[rSCAN] CaLi [Pm-3m]: electronic DOS in a window of about ±0.2 eV centered on the Fermi energy = 0.857 states/eV per atom, average band velocity magnitude at EF = 5.997 10⁵ m/s
[SevenNet-0 (machine-learned potential)] Y3Pd2Al [P4/mmm]: lowest Γ-point phonon frequency excluding acoustic modes (imaginary reported as negative) = 42.87 cm-1